First-principles data

SnGe3O4, sheet by BLYP (remark: doubtful) → IP 5.18 eV
Sc3In2N5 (R-3m), neutral N vacancy (site 3 of 3), 30-atom cell by DFT (PBE) (remark: doubtful) → net spin magnetisation per cell 0.421 Bohr magnetons, largest on-site spin moment 0.048 Bohr magnetons
Y2ScInN4 (R-3m, #166), Ca replacing Sc (Ca_Sc), 1-in-4 replacement by DFT (PBE) (remark: doubtful: it includes the strain energy of another functional's geometry) → substitution energy E_sub 2.80 eV
O3-type NaCrS2 (R-3m), neutral Cr vacancy, 28-atom cell by hybrid DFT (HSE06) → calculated largest gap near EF 1.674 eV, calculated energy gap between occupied and unoccupied states 0.000 eV, net spin magnetisation per cell 15 Bohr magnetons, largest on-site spin moment 3.079 Bohr magnetons